| formula | case | functional | remark | vacuum level difference between the polar faces (positive minus negative) [eV] |
|---|---|---|---|---|
| Pca2_1 ZrO2 (111) slab in vacuum (5 cation layers) | polar axis c, with 1 HF taken up on each face per 46 Å² cell | LDA on r2SCAN+rVV10 geometries | not checked against measurements; it may have no barrier to the lower form; sensitive to the arrangement of H; only metastable | -1.18 |
| self-supporting (011)-cut sheet of orthorhombic HfO2 (polar space group Pmn2_1, No. 31) made up of 5 layers of cations | indexed on a 3.4 × 5.1 × 3.8 Å cell, with 1 HF taken up on each face per 43 Å² cell, faces named by its polarization as cut | r2SCAN on r2SCAN+rVV10 geometries | not checked against measurements; the film left that phase as it relaxed, and what it became depends on the search; sensitive to the arrangement of H | -0.13 |